rev-vdW-DF2 run on Ru(cod)(CO)3 adsorbed on Ru(0001) precovered with 7.5 CO per nm², 1.59 nm² cell, cod: 1,5-cyclooctadiene (remark: a ligand is bound by another atom than usual) finished: longest intra-adsorbate C-O bond length = 1.25 Å
rev-vdW-DF2 run on Cu(CH3C(O)CHC(CH2)O)(P(CH3)3) adsorbed on Al/Cu-terminated θ-CuAl2(101) (remark: some starts fell apart, so it may be short-lived) finished: longest intra-adsorbate C-O bond length = 1.34 Å, copper–phosphorus bond length in the adsorbate = 2.29 Å, longest intra-adsorbate C-P bond length = 1.84 Å